Simulation summary

Calculations on the etch step (*O)3Si(NH2) + HCl(g) → (*O)2SiCl(NH2) + *OH (HCl breaking the Si-O back bond) on α-cristobalite SiO2(101) with 4.9 NH2 per nm² (1.63 nm² cell) with transition-state theory on HSE06-D3(BJ)//r²SCAN+rVV10 with a CCSD(T) cluster correction (remark: r2SCAN+rVV10 missed its lab check on barriers; a higher saddle may lie on the way; the surface is metastable, as it has a lower form) yield a log10 of the reaction rate per free site in s⁻¹ from the gas phase at 1 Torr and 25 °C of -21.4, a log10 of the reaction rate per free site in s⁻¹ from the gas phase at 1 Torr and 250 °C of -11.4 and a log10 of the reaction rate per free site in s⁻¹ from the gas phase at 1 Torr and 600 °C of -6.0.